According to PET-OMat-S+D3(BJ) (machine-learned potential), LaYH₂I₄ [C2/m, No. 12] has a G_H of 17.48 GPa, an E_Hill of 43.52 GPa and an isotropic Poisson ratio (VRH) of 0.245.
According to PET-OMat-S (machine-learned potential), Ru₃CoCu₆Al₂ [Cm, No. 8] has a G_H of 37.38 GPa, an E_Hill of 104.5 GPa, an isotropic Poisson ratio (VRH) of 0.397, a polycrystalline longitudinal sound velocity of 5.016 km s⁻¹, a transverse acoustic velocity v_T in polycrystalline form of 2.073 km s⁻¹ and a Debye temperature (elastic) of 299.4 K.
At the PET-OMat-S (machine-learned potential) level, In₂Al₅P₃Sb₄ [R3m, No. 160] shows a G_H of 27.52 GPa, an E_Hill of 70.27 GPa, a single-crystal elastic constant C11 of 90.63 GPa, a single-crystal elastic constant C12 of 33.23 GPa, a single-crystal elastic constant C13 of 29.34 GPa and a single-crystal elastic constant C33 of 108.0 GPa.
According to PET-MAD-S 1.6 (machine-learned potential), MgPd₅Ga₂ [I4/mmm, No. 139] has a G_H of 51.81 GPa, an E_Hill of 137.4 GPa, a single-crystal elastic constant C11 of 194.5 GPa, a single-crystal elastic constant C12 of 98.07 GPa, a single-crystal elastic constant C13 of 109.7 GPa and a single-crystal elastic constant C33 of 160.5 GPa.